First-principles data

r2SCAN meta-GGA gives the (0001) surface of ScAlTeO6 (P-31c) (ending in half a plane of Sc over 3 O) an outer atoms move out from slab middle (Sc) of -1.42 Å.
r2SCAN+rVV10 predicts that a (112)-oriented surface of SnHgCuAgTe₄ (I4̄, no. 82) (outermost layer AgCuHgSn, subsurface 3 Te) has a work function of 4.44 eV.
r2SCAN meta-GGA gives rock-salt TiC (Fm-3m) a nearest neighbours (Ti–C) of 2.16 Å.
HSE06 hybrid DFT gives a (110)-oriented surface of GaBa₃Sb₃ (Pnma, no. 62) (outermost layer Ba, subsurface Sb, Ba (out of BaSb), Sb (out of BaSb), Ga, Ba, Sb, Ba, Sb, Ba, Sb and Ga, from the bulk band edges) an ionization energy of 3.34 eV.
r2SCAN meta-GGA gives a (101̄0)-oriented surface of Sn₂Nb₃ZrC₂ (P3m1, no. 156) (outermost layer Sn (out of Nb₂Sn), subsurface ZrNb (out of ZrNbSn) and 2 C) a work function of 3.62 eV.
r2SCAN meta-GGA gives a (110)-oriented surface of Cu₂YO₄ (I4₁/a, no. 88) (outermost layer O, subsurface Y, from the bulk band edges) an electron affinity of 4.81 eV.
r2SCAN with HSE06 band edges gives N on O's site in spinel ZnIn2O4 (Fd-3m) (in the growth that favours it most) a formation energy with Fermi level at valence band top (charge +1) of 1.53 eV, a formation energy with Fermi level at valence band top (charge 0) of 2.84 eV and a formation energy with Fermi level at valence band top (charge -1) of 4.91 eV.
r2SCAN meta-GGA gives a random alloy of Ta2.5Nb2.5Si3 (I4/mcm) a mixing energy of -1.6 meV/atom, an interaction parameter of -0.010 eV per shared site, a density of 10.01 g/cm³ and a volume above Vegard's law of 0.0 %.